Simulation summary

Crystal & Space group & Functional & Formation energy [eV/atom] \\
\hline
monoclinic MnTi₃Cs₂O₉ & C2/m, No. 12 & PBE+U & -2.88 \\